{"compound": "PbCaTeS", "space_group": "P4/mmm, #123", "method": "RPA@r²SCAN", "energy of mixing from CaPbTe2 and CaPbS2 in the P4/mmm structure [meV/atom]": 124.6}